Computed values

compound, theory, remark, E_seg relative to the same defect in bulk IrAl (negative = bound) [eV]
diffusion of the interstitial N along the Σ3 (112)[1-10] symmetric tilt grain boundary in CsCl-type IrAl, GGA-PBEsol, not checked against measurements, -1.97